DFT results

formula, symmetry, system, functional, remark, result
ilmenite CdSnO3, R-3, "neutral Sn vacancy, 40-atom cell", LDA, -, net spin magnetization integrated over the cell 4 μB; maximum local spin moment 0.411 μB
HfWO5, Pmma, "neutral point defect Vac_O (site 4 of 4), 28-atom simulation cell", r²SCAN, doubtful, net spin magnetization integrated over the cell 0.165 μB; maximum local spin moment 0.041 μB
InGa3Te2Se2, P3m1, "point defect Sb_Te (next to 3 In), 1 in every 8 substituted", PBE+rVV10L, "doubtful: the moment doesn't fit the electron count, so bands are partly filled on this k-mesh", net spin magnetization integrated over the cell 0.525 μB; maximum local spin moment 0.107 μB
Ga2TeSe, P63mc, "As substituting for Se, 1 in 8", rev-vdW-DF2, "doubtful: the moment doesn't fit the electron count, so bands are partly filled on this k-mesh", net spin magnetization integrated over the cell 0.552 μB; maximum local spin moment 0.048 μB
Mg5ZnO6, C2/m, "neutral point defect Vac_Mg (site 2 of 3), 36-atom simulation cell", PBE+D3(BJ), -, net spin magnetization integrated over the cell 2 μB; maximum local spin moment 0.272 μB
HfSSe, -, "neutral point defect Vac_Hf (next to 4 S and 2 Se) in a sheet, 36-atom simulation cell", AM05, "doubtful: the moment doesn't fit the electron count, so bands are partly filled on this k-mesh", net spin magnetization integrated over the cell 1.521 μB; maximum local spin moment 0.448 μB
MnNiP2S6, C2, "neutral point defect Mn_P, 30-atom simulation cell", rev-vdW-DF2, -, net spin magnetization integrated over the cell 11 μB; maximum local spin moment 3.925 μB
Ba2TiSnO6, Amm2, "neutral point defect Vac_Ba, 30-atom simulation cell", rSCAN, doubtful, net spin magnetization integrated over the cell 2 μB
MgZn5O6, P3m1, "neutral point defect Vac_Zn (site 2 of 5), 36-atom simulation cell", PBEsol, "doubtful: the moment doesn't fit the electron count, so bands are partly filled on this k-mesh", net spin magnetization integrated over the cell 1.161 μB; maximum local spin moment 0.232 μB
C15b ZrNi5, -, "neutral point defect Ni_Zr, 24-atom simulation cell", PBE, -, net spin magnetization integrated over the cell 1.72 μB; maximum local spin moment 0.281 μB
BaAlBO3F2, P-62c, "neutral point defect Vac_Ba, 48-atom simulation cell", LDA, -, net spin magnetization integrated over the cell 2 μB; maximum local spin moment 0.100 μB
Y2ScAlO6, R3, "neutral point defect Vac_Y (site 2 of 2), 40-atom simulation cell", r2SCAN+rVV10, -, net spin magnetization integrated over the cell 3 μB; maximum local spin moment 0.578 μB